DFT results

Q: What does DFT (PBE) give for Rb₄PdPtC₄ [#12] (remark: doubtful)?
A: The conduction-band effective mass is 0.35 m0.

Task: estimate the DFT (PBE) result for HfZr₃O₈ [#21].
Answer: conduction-band effective mass 0.65 m0

Task: estimate the r2SCAN meta-GGA result for BaPbZr₂O₆ [#25].
Answer: conduction-band effective mass 0.69 m0

Q: What does r2SCAN meta-GGA give for Ge₅Si₁₁ [#6] ((001) plane strained biaxially by +1%)?
A: The conduction-band effective mass is 0.27 m0.

Q: What does r2SCAN meta-GGA give for AlIn₂GaO₆ [#146]?
A: The conduction-band effective mass is 0.25 m0.

Q: What does DFT (PBEsol) give for In₂GaAlP₄ [#115]?
A: The conduction-band effective mass is 0.12 m0.

Q: What does DFT (PBE) give for LuSc₃O₆ [#146]?
A: The conduction-band effective mass is 1.96 m0.

Task: estimate the DFT-LDA result for tetragonal ZrOS [#129].
Answer: conduction-band effective mass 0.42 m0

Task: estimate the mBJ result for WMoO₆ [#103] ((001) plane strained biaxially by -2.25%) (remark: doubtful).
Answer: conduction-band effective mass 0.41 m0

Task: estimate the r2SCAN meta-GGA result for Ge₆SeTe₅ [#8] ((001) plane strained biaxially by +2%).
Answer: conduction-band effective mass 0.25 m0

Q: What does DFT (PBEsol) give for Si₂COS [#9] (-0.8% strain applied along the [010] axis) (remark: doubtful)?
A: The conduction-band effective mass is 0.63 m0.

Q: What does DFT (PBEsol) give for Si2GeN4 [P21/m] (+1% uniaxial strain along [010])?
A: The conduction-band effective mass is 0.42 m0.

Q: What does DFT (PBEsol) give for RbAgO [I4/mmm]?
A: The conduction-band effective mass is 0.50 m0.

Task: estimate the DFT (PBEsol) result for YScAlN₃ [#44] (remark: doubtful).
Answer: conduction-band effective mass 0.28 m0

Task: estimate the DFT (PBEsol) result for Sc₂Se₃ [#166].
Answer: conduction-band effective mass 0.52 m0

Task: estimate the DFT (PBE) result for BeCd₂ZnSe₄ [#6].
Answer: conduction-band effective mass 0.11 m0